Relaxed structures from a DFT study of an O vacancy near the interface of SiO2 on 4H-SiC(1-100)

They can include metastable forms and reference structures, such as a clean host or a free molecule. Learned potentials proposed many of the starting structures, and made any amorphous part.

A periodic cell (C160H8O137Si224, charge -2), relaxed in HSE06:
529
Lattice="12.3112 10.0772 0 -12.3112 10.0772 0 -0.1149 0.7693 25.09" pbc="T T T"
Si -4.685 5.161 0.202
Si 4.533 5.28 0.184
C -4.543 7.066 0.216
C 7.774 7.071 0.206
C -7.696 7.191 0.167
C 4.616 7.193 0.167
H -9.269 10.024 0.184
H 3.045 10.027 0.191
Si -4.677 15.242 0.188
Si 4.534 15.355 0.192
Si 1.485 5.292 0.33
C 1.499 7.182 0.254
Si 1.485 15.37 0.335
C 1.497 17.259 0.255
Si -1.558 5.141 0.374
C -1.563 7.033 0.38
Si -1.556 15.221 0.371
C -1.561 17.113 0.382
Si 3.033 2.783 1.127
C -3.156 4.537 1.143
Si -9.247 7.76 1.146
Si -6.139 7.766 1.07
Si 3.066 7.76 1.147
Si 6.176 7.769 1.069
Si -6.208 12.767 1.145
Si 3.034 12.86 1.137
C -3.154 14.616 1.139
C -6.228 14.653 1.052
C 6.079 14.65 1.066
Si -0.011 2.645 1.173
Si -3.122 2.692 1.247
C -0.004 4.533 1.188
C 3.042 4.677 1.192
Si -3.091 7.751 1.216
Si -0.025 7.756 1.199
Si 9.221 7.753 1.216
C -9.261 9.627 1.208
C -3.113 9.648 1.199
C -0.069 9.635 1.213
C 3.052 9.628 1.213
C 9.197 9.649 1.2
C -6.136 9.651 1.173
C 6.176 9.652 1.178
Si -0.009 12.723 1.175
Si -3.119 12.771 1.24
Si 6.102 12.766 1.157
C -0.005 14.61 1.189
C 3.041 14.753 1.198
Si -0.025 17.834 1.202
C -0.071 19.713 1.211
C 1.538 2.085 2.033
Si -7.712 10.278 2.032
Si 4.6 10.277 2.04
C -7.754 12.178 2.004
C 1.536 12.161 2.039
C 4.556 12.175 2.014
C -1.562 2.077 2.081
Si -10.804 10.268 2.055
Si -4.641 10.264 2.103
Si -1.581 10.26 2.113
Si 1.508 10.268 2.059
Si 7.671 10.264 2.112
Si 10.729 10.259 2.115
C -4.674 12.161 2.071
C -1.562 12.154 2.081
C 7.637 12.16 2.083
Si -6.196 5.213 2.889
Si -3.127 5.207 2.931
Si 6.118 5.216 2.881
C -6.157 7.112 2.86
C 3.061 7.136 2.928
C 6.156 7.114 2.861
Si -3.126 15.287 2.928
C 3.059 17.212 2.927
Si -0.023 5.197 2.962
Si 3.051 5.249 2.959
C -3.097 7.103 2.96
C -0.019 7.098 2.953
Si -0.023 15.275 2.963
Si 3.051 15.325 2.963
C -3.098 17.182 2.961
C -0.021 17.175 2.954
Si -1.564 2.698 3.843
Si 1.521 2.703 3.818
C -4.664 4.589 3.811
C -1.579 4.587 3.823
C 1.518 4.594 3.847
C 4.593 4.599 3.807
Si -7.702 7.749 3.791
Si -4.643 7.73 3.821
Si -1.558 7.727 3.849
Si 1.519 7.744 3.836
Si 4.611 7.75 3.795
Si 7.67 7.733 3.828
C -10.806 9.631 3.826
C -7.711 9.638 3.806
C 1.507 9.631 3.831
C 4.602 9.637 3.814
Si -7.736 12.785 3.799
Si -4.658 12.782 3.83
Si -1.565 12.778 3.843
Si 1.519 12.781 3.825
Si 4.576 12.784 3.809
Si 7.654 12.778 3.845
C -4.663 14.67 3.806
C -1.58 14.665 3.823
C 1.516 14.67 3.849
C 4.591 14.674 3.812
Si 1.517 17.82 3.837
C -4.64 9.619 3.851
C -1.57 9.617 3.862
C 7.672 9.621 3.861
C 10.741 9.616 3.864
Si -1.558 17.805 3.854
Si -0.025 0.179 4.732
C -0.019 2.077 4.702
Si -9.259 10.258 4.703
Si -6.185 10.261 4.711
Si -3.106 10.255 4.737
Si -0.025 10.258 4.731
Si 3.054 10.259 4.71
Si 6.127 10.262 4.726
Si 9.209 10.254 4.75
C -9.261 12.155 4.694
C -6.197 12.155 4.685
C -3.114 12.152 4.705
C -0.023 12.155 4.71
C 3.049 12.154 4.699
C 6.111 12.155 4.701
C 9.205 12.152 4.715
Si -4.651 5.218 5.598
Si -1.572 5.219 5.607
Si 1.509 5.223 5.625
Si 4.593 5.226 5.589
C -7.71 7.12 5.568
C -4.642 7.111 5.59
C -1.561 7.111 5.614
C 1.516 7.118 5.612
C 4.603 7.122 5.576
C 7.67 7.117 5.598
Si -4.649 15.304 5.595
Si -1.571 15.299 5.609
Si 1.508 15.3 5.627
Si 4.591 15.301 5.593
C -1.561 17.188 5.618
C 1.512 17.193 5.61
Si -0.027 2.7 6.477
C -3.105 4.588 6.484
C -0.04 4.593 6.498
C 3.057 4.594 6.493
Si -6.178 7.738 6.474
Si -3.105 7.735 6.493
Si -0.028 7.738 6.51
Si 3.064 7.74 6.489
Si 6.136 7.746 6.487
C -9.262 9.628 6.472
C -6.181 9.628 6.474
C -3.101 9.623 6.497
C -0.027 9.626 6.499
C 3.051 9.626 6.481
C 6.13 9.632 6.492
C 9.216 9.627 6.51
Si -9.267 12.779 6.469
Si -6.189 12.781 6.455
Si -3.111 12.782 6.476
Si -0.031 12.78 6.487
Si 3.046 12.781 6.473
Si 6.118 12.775 6.478
Si 9.215 12.774 6.493
C -6.188 14.669 6.466
C -3.106 14.67 6.484
C -0.04 14.667 6.502
C 3.056 14.67 6.492
C 6.121 14.664 6.471
Si -3.098 17.817 6.51
Si -0.028 17.811 6.522
Si 3.06 17.814 6.486
C -0.026 19.7 6.496
C 1.504 2.075 7.344
C -7.721 12.154 7.316
C -4.652 12.153 7.337
C 4.572 12.155 7.344
C 7.667 12.153 7.339
C -1.546 2.08 7.368
Si -10.803 10.253 7.38
Si -7.724 10.257 7.35
Si -4.643 10.259 7.365
Si -1.566 10.257 7.388
Si 1.514 10.259 7.379
Si 4.586 10.262 7.374
Si 7.675 10.261 7.386
Si 10.759 10.255 7.409
C -1.579 12.155 7.355
C 1.509 12.151 7.35
C -6.169 7.109 8.233
Si -6.185 15.307 8.239
Si 6.123 15.292 8.247
Si -3.106 5.218 8.272
Si -0.052 5.223 8.289
Si 3.058 5.225 8.283
C -3.105 7.11 8.26
C -0.035 7.115 8.287
C 3.067 7.117 8.269
C 6.145 7.12 8.251
Si -3.094 15.31 8.276
Si -0.046 15.297 8.299
Si 3.054 15.301 8.285
C -3.092 17.196 8.275
C -0.035 17.184 8.294
C 3.061 17.192 8.254
Si 1.487 2.696 9.116
C -4.652 4.59 9.107
C 1.494 4.591 9.142
Si -7.696 7.726 9.13
Si -4.643 7.737 9.143
C -10.806 9.622 9.146
C -7.716 9.614 9.106
C -4.637 9.625 9.128
C 4.588 9.626 9.136
C 7.683 9.631 9.149
Si -7.72 12.785 9.071
Si -4.657 12.785 9.106
Si -1.59 12.784 9.129
Si 1.499 12.77 9.123
Si 4.572 12.781 9.117
Si 7.679 12.772 9.114
C -4.653 14.67 9.095
C 1.498 14.654 9.145
Si -1.541 2.706 9.158
C -1.585 4.605 9.214
C 4.611 4.598 9.164
Si -1.589 7.728 9.181
Si 1.52 7.74 9.153
Si 4.622 7.743 9.153
Si 7.686 7.75 9.162
C -1.568 9.613 9.159
C 1.511 9.622 9.154
C 10.767 9.622 9.173
C -1.581 14.67 9.22
C 4.602 14.669 9.167
Si -1.558 17.808 9.238
Si 1.508 17.806 9.181
C -9.255 12.126 9.892
C -6.206 12.148 9.94
C 9.237 12.149 9.949
C 6.108 12.151 9.919
Si -9.256 10.224 9.996
Si -0.033 10.236 10.049
Si 3.054 10.249 10.04
Si -6.188 10.265 9.974
Si -3.104 10.259 10.03
Si 6.137 10.274 10.009
Si 9.232 10.271 10.049
C -3.131 12.143 9.988
C -0.055 12.117 9.955
C 3.025 12.143 10.008
C -0.003 2.099 10.073
Si -0.018 20.327 10.097
Si -4.652 15.317 10.846
Si -4.667 5.222 10.872
Si 1.48 5.238 10.912
C -7.644 7.115 10.903
C -4.639 7.13 10.92
C 1.519 7.133 10.93
C 4.657 7.128 10.936
C 7.683 7.131 10.938
Si 1.502 15.31 10.921
C 1.541 17.18 10.919
Si -1.615 5.234 11.043
Si 4.647 5.232 10.979
C -1.607 7.137 10.987
Si 4.658 15.294 10.979
C -1.582 17.196 11.019
Si -1.567 15.329 11.067
Si -9.279 12.779 11.589
C 3.034 4.593 11.73
C -6.18 9.685 11.733
Si -0.077 12.734 11.69
Si 6.176 12.732 11.685
Si 9.187 12.713 11.743
Si -6.25 12.752 11.695
Si 3.101 17.776 11.743
C -3.208 4.524 11.811
Si 3.102 7.728 11.784
Si -6.152 7.81 11.798
Si -0.036 7.758 11.798
Si 6.182 7.818 11.832
C -9.239 9.575 11.77
C 3.053 9.62 11.83
C -3.103 9.674 11.819
C 6.134 9.674 11.766
C 9.248 9.666 11.825
Si -3.126 12.75 11.759
Si 3.029 12.813 11.766
C -6.103 14.625 11.848
C -3.187 14.625 11.785
C 3.049 14.686 11.764
Si -0.016 2.739 11.893
C -0.043 4.645 11.918
Si -3.154 7.799 11.855
C -0.024 9.624 11.873
C -0.005 14.606 11.873
C 6.206 14.628 11.852
Si -3.102 17.88 11.873
C -0.006 19.72 11.86
Si 0.006 17.745 12.088
C 7.672 12.14 12.462
C 1.617 2.06 12.624
Si -7.729 10.279 12.623
Si 7.681 10.386 12.633
C -1.591 12.129 12.616
C -7.801 12.173 12.57
C -4.721 12.184 12.617
C 1.441 12.207 12.64
C 4.577 12.191 12.57
C -1.573 2.081 12.659
Si -10.758 10.229 12.659
Si -4.673 10.316 12.651
Si 1.532 10.29 12.724
Si 4.615 10.311 12.667
Si 10.785 10.289 12.749
Si -1.567 10.273 12.76
O -3.615 14.99 13.142
O -3.639 4.73 13.198
O 3.269 6.931 13.225
O 3.345 17.067 13.214
O -0.081 7.097 13.298
Si 2.981 5.339 13.431
O -5.972 7.545 13.425
Si 3.071 15.481 13.436
O -3.375 7.505 13.478
O 6.389 7.493 13.457
Si -5.158 14.512 13.511
O -3.334 17.623 13.504
Si 0.079 5.5 13.6
H -1.577 12.563 13.621
Si 7.08 14.45 13.585
H -1.68 2.48 13.675
Si 0.427 14.52 13.7
O 1.08 12.961 13.848
O 2.116 2.553 13.904
O -5.007 12.896 13.858
H -7.674 9.839 14.031
O 7.622 9.727 14.149
H 4.637 9.852 14.072
Si -8.558 12.863 14.095
O 1.56 5.256 14.184
O -4.688 9.695 14.158
O -10.559 9.782 14.212
O 1.687 9.771 14.249
Si 4.751 13.066 14.155
O 4.179 14.622 14.245
O 1.652 15.438 14.201
O 4 4.411 14.304
Si -4.684 8.059 14.309
Si 7.669 8.116 14.304
O 10.828 9.867 14.346
O -1.5 9.845 14.352
O 6.333 13.221 14.428
O -0.923 5.093 14.8
O -5.455 5.419 14.841
O -0.77 14.777 14.767
O -5.656 15.173 14.868
O 3.996 12.31 15.364
O -8.143 12.178 15.475
Si 1.76 19.111 15.632
O 2.779 7.771 15.728
Si 1.733 9.014 15.664
O 2.807 17.871 15.73
O 7.662 7.835 15.909
O -4.673 7.855 15.92
O 0.217 8.502 15.938
Si -1.134 9.404 15.871
O 0.241 18.623 15.923
Si -1.116 19.514 15.853
Si 6.134 15.338 16.291
Si -1.007 4.688 16.357
O -7.199 6.52 16.42
O 5.057 6.451 16.418
Si -1.034 14.643 16.354
Si -6.236 15.264 16.365
O -1.308 3.102 16.456
O -2.362 8.674 16.591
O -1.417 13.096 16.61
O -2.34 18.782 16.583
Si -8.31 7.594 16.809
Si 3.99 7.585 16.796
O -10.058 10.118 16.756
O 2.24 10.093 16.773
O -0.779 10.648 16.822
O 11.521 10.703 16.794
Si 4.091 13.028 16.814
O 5.374 13.992 16.818
Si -8.158 12.95 16.894
O -6.875 13.899 16.949
O -2.29 15.495 16.887
O 4.62 9.091 17.031
O 2.911 3.893 17.063
O -2.238 5.443 17.06
O -7.695 9.098 17.096
O 2.867 14.036 17.103
O 0.401 4.947 17.159
Si -3.814 8.363 17.22
Si 8.529 8.358 17.205
O 0.321 14.976 17.214
O -4.957 5.244 17.326
O -4.97 15.388 17.317
Si -0.624 2.041 17.462
Si -0.616 12.047 17.527
O 0.918 2.446 17.721
Si -8.754 10.193 17.716
Si 3.59 10.215 17.667
O 0.927 12.49 17.7
Si 1.504 3.95 17.829
O 4.133 11.735 17.809
O -8.187 11.7 17.93
Si 1.462 14.011 17.862
Si -3.525 15.608 17.936
Si -3.552 5.536 17.999
O 7.797 9.626 17.969
O -4.514 9.653 17.969
O 3.282 7.187 18.205
O 3.279 17.228 18.201
O -3.654 7.148 18.319
O -3.575 17.211 18.291
O -1.285 2.149 18.929
O -1.204 12.119 19.016
O -3.38 14.441 19.085
O -3.425 4.384 19.158
O -9.131 9.631 19.195
O 3.266 9.683 19.17
O 1.815 4.349 19.365
O 1.751 14.383 19.404
Si -8.973 8.05 19.543
Si 3.355 8.102 19.538
Si -4.292 10.224 19.5
Si 8.024 10.213 19.494
O 9.592 9.806 19.648
O -2.724 9.818 19.665
O -4.416 11.89 19.764
O 7.889 11.875 19.774
O -7.5 7.808 20.156
O 4.81 7.817 20.168
Si 8.549 13.342 20.309
Si -3.74 13.359 20.274
O 2.079 7.723 20.43
O -0.619 8.201 20.375
O -0.602 18.27 20.369
Si -1.038 2.192 20.525
O -5.305 9.34 20.471
O 7.013 9.341 20.475
O 2.088 17.703 20.452
Si -1.028 12.236 20.61
Si -1.656 9.393 20.792
Si -1.629 19.481 20.762
Si 1.213 4.37 20.861
Si 1.188 14.425 20.912
O 0.18 3.135 21.002
O 0.438 5.79 21.037
O -2.416 2.813 21.093
Si 0.634 7.399 21.062
Si -6.205 8.091 21.07
Si 6.109 8.101 21.077
O 11.536 10.757 21.055
O -2.415 12.907 21.091
O 0.182 13.174 21.108
O 0.397 15.838 21.08
Si 0.626 17.444 21.075
O -0.813 10.73 21.169
O -5.382 6.699 21.255
O 6.931 6.711 21.25
O -4.52 14.308 21.377
O 7.765 14.269 21.432
O 2.43 4.163 21.947
O -2.662 8.956 21.967
O 9.7 8.994 21.97
O 2.437 14.238 21.962
Si -4.528 5.652 22.17
Si -4.506 15.75 22.151
O -3.068 16.527 22.345
O -3.082 6.413 22.37
O -6.822 8.363 22.534
O 5.498 8.372 22.543
O 0.65 7.913 22.58
O 0.647 17.987 22.583
Si -2.944 7.874 23.093
O -9.369 8.985 23.144
O 2.946 8.984 23.143
Si -2.925 17.98 23.083
Si 2.739 4.518 23.498
Si 2.745 14.592 23.511
Si -7.831 8.936 23.632
Si 4.482 8.942 23.637
O -5.009 5.473 23.723
Si 1.418 8.799 23.668
O -11.546 10.305 23.707
O 0.774 10.307 23.713
O -4.98 15.551 23.705
Si 1.413 18.875 23.668
O 4.088 5.428 23.761
O -7.336 10.498 23.757
O 4.971 10.505 23.765
O 4.095 15.5 23.771
O 1.455 5.426 23.919
O -4.311 8.228 23.933
O 8.014 8.243 23.925
O -1.813 10.94 23.922
O 10.494 10.946 23.919
O -4.656 10.973 23.883
O 7.651 10.977 23.886
O 1.461 15.501 23.926
H -1.621 15.581 24.048
H -1.621 5.496 24.053
O -1.665 8.102 24.063
O -1.653 18.189 24.068
Si -0.329 1.035 24.589
O 2.86 3.271 24.567
Si -0.324 11.112 24.591
Si -6.131 11.193 24.575
Si 6.179 11.197 24.582
Si -3.236 11.279 24.628
Si 9.072 11.282 24.63
O 2.863 13.344 24.579
O -0.091 2.652 24.783
O -0.09 12.729 24.785
O -6.344 12.801 24.756
O 5.967 12.804 24.767
O -3.224 12.9 24.83
O 9.08 12.902 24.835
